Simulation summary

r2SCAN gives substitutional lead on the titanium site in MgO₄Ti₂ (space group I4₁/amd) (substitution level 1/8) a density of states within about 0.4 eV of the Fermi energy of 0.258 states/eV per atom, a spin polarization near the Fermi level of 72.02 %, a net spin magnetization integrated over the cell of 5.998 μB and a highest spin magnetic moment among all atomic sites of 0.861 μB.